DFT results

ullmannite-type IrBiS, -1.2% uniaxial strain parallel to [001] | TASK | electron effective mass 0.41 m_e